First-principles data

| Formula | Space group | Case | Functional | Remark | Result |
|---|---|---|---|---|---|
| surface-bound COOH on (10-11)-oriented hexagonal MoSi2 with silicon termination | - | - | rev-vdW-DF2 | the surface itself rearranges | minimum adsorbate–surface O–Si distance 1.73 Å; minimum adsorbate–surface C–Mo distance 2.19 Å; largest O-C bond length inside the adsorbate 1.33 Å; d(O–H) in the adsorbate 0.98 Å |
| gaseous GeFBr3 | - | name: tribromofluorogermane | ωB97M-V//ωB97X-D3(BJ) | - | change in cation energy upon geometry optimization from the neutral structure -0.60 eV; ΔE_relax (anion, neutral geometry → anion geometry) -1.19 eV |
| the gas-phase dissociative ionization e⁻ + Ru(PhEt)(cod) → Ru(cod)⁺ + PhEt + 2 e⁻ | - | PhEt: ethylbenzene, cod: 1,5-cyclooctadiene | PBE0-D3(BJ)//ωB97X-D3(BJ) | not checked against measurements | minimum energy thermochemically required for the reaction at 0 K 8.56 eV |
| W(110) (clean surface) | - | reaction ZrCl4 → ZrCl3* + Cl*, 1.13 nm² cell, gas at 10 Pa | transition-state theory on r2SCAN+rVV10 | this method missed its lab check on sticking probabilities; no saddle was found; the adsorbed molecule has a nearly broken bond | log10 of the site-normalised forward rate (s⁻¹) at 250 °C, reverse step neglected 4.2 |
| sublimation 1/2 Al2(C7H17N2O)2(Me)4(s) → AlC9H23N2O(g) (C7H17N2O has SMILES CN(C)CC([O-])CN(C)C) | - | molecular crystal, space group P-1, 1 formula unit per primitive cell, hypothetical packing copied from the In analogue, an ordered model of a disordered crystal | rev-vdW-DF2 | this method missed its lab check on differences between like compounds; this functional's sublimation energies depend on the pseudopotentials | static sublimation energy without vibrational contributions 135.7 kJ mol⁻¹; ΔH_sub(298 K) estimated as ΔE_static − 2RT 130.7 kJ mol⁻¹ |
| WAl5 | P6322, hexagonal | antisite W on the Al sublattice (W_Al), site of multiplicity 6 and symmetry .2. | r²SCAN | - | defect relaxation volume (216-site supercell) 1.6 Å3 |
| zinc-blende CdTe | F-43m | Pt on Cd's site | DD-RSH-CAM | spin-orbit coupling matters here, and is left out; less sure for a partly filled d or f shell | (+/0) donor level above the valence band 0.23 eV; (+/0) donor level below the conduction band 1.74 eV; (0/−) acceptor level above the valence band 1.16 eV; (0/−) acceptor level below the conduction band 0.81 eV |
| La/W co-doped orthorhombic Pbcn HfO2 with 6.25% La and 3.12% W on the cation sites | - | stress-free, one quasi-random Hf29La2WO64 cell | r2SCAN+rVV10 | - | average effective coordination number of O 2.8; mean bond length of oxygen atoms 2.078 Å |
| the reaction Ti(CH3CH(CH2)CH3)(N(CH3)2)2Cl* + H* → Ti(N(CH3)2)2Cl* + CH3CH(CH3)CH3* on Al-terminated Al3Ti(110) | - | - | r2SCAN+rVV10//rev-vdW-DF2 | the same calculation in rev-vdW-DF2 missed its lab check | activation energy Ea (reference: reactants adsorbed separately) 0.42 eV |
| oxidation of the Si–C bond in low-k OSG (modeled as a SiF3-CH3 cluster) by H2SO5 in water | - | 3 further explicit waters, etchant at 1 mol/L, its parts already together, multistep oxidation | ωB97M-V/C-PCM//B3LYP-D4 | this method missed its lab check; B3LYP-D4 and ωB97M-V disagree, so the saddle may be misplaced; probably too high, as this functional overestimates saddles with a long O-O bond | largest free energy barrier at 25 °C measured from the reactants or any preceding minimum 180.5 kJ mol⁻¹; log10 of the reaction rate per bond in 1/s from the Eyring equation at 25 °C with the preassociated etchant complex at 1 M -18.8 |
| cyclo[CH2CH2CH2CH2CH2CH2] adsorbed on Ru/Si-terminated CsCl-type RuSi(110) | - | - | RPBE//rev-vdW-DF2 | the same calculation in rev-vdW-DF2 missed its lab check | adsorption energy E_ads (negative = bound) 0.38 eV; formation energy relative to CH4(g) and H2(g) 5.09 eV |
| amorphous Al2O3 on (-201) β-Ga2O3 | - | Al atom (bonded to 3 O at 1.79 to 1.86 Å and 1 Al at 2.63 Å; 1.6 Å from the defect's centre; 4.7 Å into the amorphous Al2O3 from the interface) at an O vacancy (charge 0; 5.4 Å into the amorphous Al2O3 from the interface) in a stack | PBEsol ΔSCF on HSE06 geometries | atoms' shifts narrowly missed their lab check; one small model of the interface; the glass has partly ordered; the frozen core made Al's shifts 12% off in test molecules | Al 2p binding energy shift relative to the average inside the defect-free amorphous Al2O3 -1.02 eV; initial-state contribution to the Al 2p core-level shift relative to the mean line position inside defect-free amorphous Al2O3 -0.54 eV; Al 2p final-state shift, referenced to the mean peak position in the interior of the pristine amorphous Al2O3 -0.48 eV |
| perovskite (SrTiO3)_4 cell with N occupying 1 and F occupying 1 of the O positions | - | lowest arrangement found, stress-free, space group Pm, pseudocubic axes a ≤ b ≤ c, single domain at 0 K and fixed strain | LDA | the same calculation in r2SCAN+rVV10 missed its lab check; functionals give different space groups; the cell is polar, so this may be a frozen ferroelectric's response; omits the quantum motion that keeps real SrTiO3 non-polar | secant permittivity along b between ±1 MV/cm 88.0; change in polarization along b on applying 1 MV/cm 7.70 μC/cm²; energy storage density at 1 MV/cm along b 3.76 J/cm³ |
| the gas-phase reaction Be(NEt2)2 → Be(NHEt)(NEt2) + C2H4 | - | - | PBE0-D3(BJ) | - | modulus of the imaginary harmonic frequency of the transition structure 679 cm⁻¹; d(C-H) of the breaking bond in the transition state 1.786 Å; d(N-C) of the breaking bond in the transition state 1.564 Å; dTS(N-H), forming bond 1.119 Å |
| gas-phase ion-pair formation e⁻ + i-C3F7CN → (CF3)2CCN⁺ + F⁻ + e⁻ | - | parent molecule: heptafluoroisobutyronitrile | PBE0-D3(BJ)//ωB97X-D3(BJ) | not checked against measurements | minimum energy thermochemically required for the reaction at 0 K 11.71 eV |
| gas-phase dissociative ionization e⁻ + GaMe(SiMe3) → GaMe⁺ + SiMe3 + 2 e⁻ | - | - | B2GP-PLYP-D3(BJ)//ωB97X-D3(BJ) | not checked against measurements | minimum energy thermochemically required for the reaction at 0 K 9.03 eV |